First-principles data

rhombohedral CoAg(10-10) in R-3m, 4.6 Å thick by BLYP => WF 4.13 eV
MoSeTe in Pmn21, sheet, 1 layer by DFT-LDA => WF 4.63 eV
SnBiSbTe4 in C2/m, sheet, 1 layer by DFT-LDA => IP 5.21 eV
HfTa2Nb2C5 in Cm, N substituting for C (next to 3 Nb and 3 Ta), 1 in 15 by DFT (PBE) => substitution energy E<sub>sub</sub> -0.80 eV
orthorhombic TlI by rev-vdW-DF2 => calculated minimum direct energy gap 1.994 eV; vs experimental value: band gap 2.8 eV
monoclinic ordered Ta<sub>3.5</sub>Nb<sub>0.5</sub>CN in Pm by DFT (PBEsol) => E<sub>f</sub> -0.82 eV atom⁻¹
hexagonal MgCePd in P-62m by r2SCAN meta-GGA => average DOS within approximately ±0.4 eV of the Fermi level 1.572 states/eV per atom, spin polarisation of the electronic states near the Fermi level 52.27 %, largest on-site spin moment 0.883 μB
hexagonal SrCuP in P6<sub>3</sub>/mmc, lead-on-copper substitution (Pb<sub>Cu</sub>), 1 out of 8 by revPBE => average DOS within approximately ±0.4 eV of the Fermi level 0.198 states/eV per atom
rutile (TiO<sub>2</sub>), (101) facet, 9.9 Å thick by Buckingham (force field) => specific surface energy 1.85 J m⁻²; vs experimental value: TiO2 (rutile, P42/mnm): mean surface energy 2.2 J/m² (anhydrous surface)
InAl2N2P in P3m1, neutral N vacancy (next to 3 Al and 1 In), 24-atom cell, from the pure elements by DFT (PBEsol) => formation energy E<sub>f</sub> 3.03 eV
triclinic Ga<sub>2</sub>AlAs<sub>3</sub> in P1, neutral aluminum-site vacancy (V<sub>Al</sub>) (site 1 of 2), supercell of 24 atoms by DFT (PBEsol) => mean outward NN displacement Δr around the defect -0.202 angstrom, greatest distance moved by any host atom 0.277 angstrom
PbSnSSe in R3m by PET-OMAD-S (machine-learned potential) => incompressibility 53 GPa
hexagonal ordered In<sub>0.5</sub>Ga<sub>0.5</sub>S<sub>0.5</sub>Se<sub>0.5</sub> in P6<sub>3</sub>mc by MACE-MPA-0+D3(BJ) (machine-learned potential) => E<sub>f</sub> -0.58 eV atom⁻¹
AlGaP2 in P3m1, neutral P vacancy (next to 3 Al and 1 Ga), 32-atom cell by DFT (PBE) => mean outward NN displacement Δr around the defect -0.116 angstrom, greatest distance moved by any host atom 0.400 angstrom
hexagonal YLuO<sub>3</sub>(11-20) in P6<sub>3</sub>/mmc, 3.6 Å thick by PET-MAD-S 1.6 (machine-learned potential) => specific surface energy 1.21 J m⁻²
wurtzite ZnO in P63mc, Ga substituting for Zn, 1 in 18 by DFT (PBEsol) => a 3.240 angstrom, lattice parameter c 5.245 angstrom, mean dopant–neighbour distance over the 4 closest atoms 1.884 angstrom, lattice volume change on a per-atom basis 0.532 %
Cs5Sr2Bi3 in I4/mmm by PET-OMat-S+D3(BJ) (machine-learned potential) => elastic tensor component C<sub>44</sub> 7.06 GPa, ω<sub>max</sub>(Γ) of the simulation cell 110.8 cm^-1, Voigt-Reuss-Hill Poisson ratio ν<sub>VRH</sub> 0.265, longitudinal sound speed in the polycrystalline material 2.212 km s⁻¹, v<sub>t</sub> (polycrystal) 1.251 km s⁻¹, θ<sub>D</sub> from elastic constants 112.2 K
rhombohedral Cd<sub>2</sub>TiSnO<sub>6</sub> in R3, antimony-on-cadmium substitution (Sb<sub>Cd</sub>) (site 1 of 2), 1 out of 8 by r2SCAN meta-GGA => a 5.432 angstrom, lattice parameter c 14.88 angstrom, mean dopant–neighbour distance over the 6 closest atoms 2.296 angstrom, lattice volume change on a per-atom basis 1.147 %
orthorhombic LiAg<sub>2</sub>Br<sub>3</sub> in Cmmm by DFT (PBE) => average ε<sub>∞</sub> 5.256, n<sub>avg</sub> (long-wavelength limit, mean over directions) 2.293
trigonal ordered In<sub>0.5</sub>Ga<sub>0.25</sub>Al<sub>0.25</sub>N(11-20) in P3m1, 8.4 Å thick by TPSS (remark: doubtful: it includes the strain energy of another functional's geometry) => specific surface energy 1.28 J m⁻²
tetragonal TiNbO<sub>4</sub>(100) in I-4m2, 3.9 Å thick by DFT (PBE) => mean nearest-neighbour distance 1.884 angstrom, film thickness measured between the outermost atomic centers 2.345 angstrom, shortest interatomic distance 1.801 angstrom
CoAgAl2 in P4/mmm, neutral Al-on-Co antisite, under -2.4% of biaxial strain in the (001) plane (on the ordered crystal's own axes), 32-atom cell by DFT (PBEsol) (remark: doubtful) => total spin magnetic moment of the cell 1.289 μB
tetragonal KLiZnS<sub>2</sub>(100) in I-4m2, 7.8 Å thick by PBE0@PBE => E<sub>vac</sub> − E<sub>CBM</sub> 2.10 eV
AlNi, (110)-oriented film, ca. 10 Å thick, outermost aluminum exchanged for tungsten by DFT (PBE) (remark: doubtful) => magnetization M 0.13 μ_B/atom